Task: estimate the DFT (LDA) result for a (100)-oriented surface of TaSiAs [No. 129] (thickness t = 5.2 Å) (remark: doubtful: it includes the strain energy of another functional's geometry).
Answer: E_surf 2.34 J/m²

Task: estimate the DFT-PBEsol result for a (110)-oriented surface of TiO2(B) (thickness t = 10.7 Å).
Answer: average nearest-neighbor distance 1.829 Å, slab thickness between the outermost nuclei 9.805 Å and closest atom–atom distance 1.759 Å

Q: What does DFT-PBE give for a substitutional phosphorus impurity at the sulfur site (P_S) in a sheet of MoS2 (x_P = 7.14%)?
A: The work function is 5.88 eV.

Task: estimate the SCAN result for a (11-20)-oriented surface of Al2GaP2As [No. 156] (thickness t = 3.9 Å) (remark: doubtful: it includes the strain energy of another functional's geometry).
Answer: E_surf 0.75 J/m²

Task: estimate the DFT-PBE result for a neutral niobium-on-titanium antisite (Nb_Ti) in TiNbC2 [No. 166] (28-atom host supercell, chemical potentials taken from the elemental phases).
Answer: defect formation enthalpy ΔHf 0.55 eV

Q: What does DFT (LDA) give for the neutral nitrogen vacancy (V_N) (site 1 of 6) in InAl2N3 [No. 8] (36-atom host supercell, chemical potentials taken from the elemental phases)?
A: The defect formation enthalpy ΔHf is 3.50 eV.

Task: estimate the DFT-PBE result for a (100)-oriented surface of anatase HfO2 (thickness t = 8.0 Å).
Answer: ionization energy 6.71 eV

Q: What does PET-OMAD-S+D3(BJ) (machine-learned potential) give for a neutral phosphorus-on-arsenic antisite (P_As) (site 1 of 2) in ordered In0.6Ga0.4P0.6As0.4 [No. 8] (30-atom host supercell, chemical potentials taken from the elemental phases)?
A: The defect formation enthalpy ΔHf is -0.13 eV.